Calculated properties

According to GGA-PBEsol, SrPdAu4 in P-6m2 (remark: doubtful) has a density of states within about 0.4 eV of the Fermi level of 0.257 states/eV per atom. At the WC level, C substituting for N in Li3N in P6/mmm (1 in 8) (remark: doubtful: it includes the strain energy of another functional's geometry) shows a substitution energy of 3.86 eV. According to r²SCAN, a germanium dopant on a silicon site in ilmenite-type ZnSiO3 (dopant: Ge, 12.5%) has a calculated widest gap near the Fermi level of 4.487 eV and a calculated gap between filled and empty levels of 4.487 eV. At the LDA level, CaIrO4 in P2_1/c shows a magnetic moment of 0.00 μB per atom. At the PET-OMAD-S (machine-learned potential) level, the (100) facet of Hf3In4 in P4/mbm (15.2 Å thick film) shows a surface energy of 1.36 J/m². According to HISS, the (10-11) facet of SrMn2F6 in P-31m (3.5 Å thick film) (remark: doubtful: the result may have an error that comes from the set-up or the analysis) has a largest spin moment on one atom of 4.374 μB. At the HSE level, Ba2Zn3In2 in C2/m shows a density of states within about 0.4 eV of the Fermi level of 0.591 states/eV per atom. According to SCAN+rVV10, Hf3Ta2NbN6 in P3m1 has a density of states within about 0.4 eV of the Fermi level of 0.275 states/eV per atom. According to HSE12s, the (110) facet of La2NiSn4 in Amm2 (4.8 Å thick film) has a calculated band gap of 0.00 eV. According to HISS, the (10-10) facet of AcOH in R-3m (4.8 Å thick film) has an ionization energy of 4.60 eV. At the rigid-ion Morse (force field) level, Sr8Si3GeO16 in P1 shows a shear modulus (Hill average) of 34.89 GPa, a Young's modulus (Hill average) of 90.14 GPa, a highest zone-centre vibration of the computed cell of 895.4 cm⁻¹, an energy of mixing from Sr2SiO4 and Sr2GeO4 in the P21/c structure of 2.291 meV/atom, a Poisson's ratio (Hill average) of 0.292 and a longitudinal speed of sound in a polycrystal of 5.170 km/s. According to rev-vdW-DF2, a gallium dopant on a germanium site in IrGe2 in Fm-3m (substitution level 1/16) (remark: doubtful: it includes the strain energy of another functional's geometry) has a substitution energy of -0.16 eV. At the SevenNet-l3i5 (machine-learned potential) level, ScPd7Ge2 in I4/mmm (remark: without LO-TO splitting) shows a highest zone-center phonon of 228 cm⁻¹. At the HSE level, the (110) facet of Ru2CoCuAl2 in P4/mmm (4.1 Å thick film) (remark: doubtful: it includes the strain energy of another functional's geometry) shows a surface energy of 1.71 J/m². At the r²SCAN+SOC level, Pt substituting for Pd (next to 2 Cu, 3 In and 7 Pd) in Pd4CuIn in C2/m (1 in 24) (remark: doubtful: it includes the strain energy of another functional's geometry) shows a substitution energy of 0.13 eV. According to HSE, the (110) facet of ordered Ta2W2.5Mo0.5 in P4/mmm (6.8 Å thick film) has a calculated band gap of 0.00 eV. According to HSE, ScVO3 in Pnma has a calculated band gap of 2.41 eV. At the r²SCAN+SOC level, the (0001) facet of CrSi2-type NbGe2 (9.0 Å thick film) (remark: doubtful: it includes the strain energy of another functional's geometry) shows a surface energy of 1.89 J/m². At the r²SCAN level, a hydrogen dopant on an oxygen site (site 1 of 6) in Y4Zr3O12 in P-1 (substitution level 1/24) shows a substitution energy of 5.88 eV. According to r²SCAN, the (100) facet of KZrF5 in Immm (10.4 Å thick film) has a surface energy of 0.35 J/m². According to r²SCAN+SOC, Zn substituting for W in WAl5 in P6322 (1 in 8) has a density of states within about 0.4 eV of the Fermi level of 0.249 states/eV per atom. According to MS-B86bl, YbAu4 in C2/m has a density of states within about 0.4 eV of the Fermi level of 0.307 states/eV per atom. According to r²SCAN+D3(BJ)+SOC, the (001) facet of LaRhSi in P2_13 (12.7 Å thick film) has a surface energy of 1.70 J/m². According to r²SCAN, TiTa3W2N6 in P3m1 has a formation energy of -1.01 eV per atom.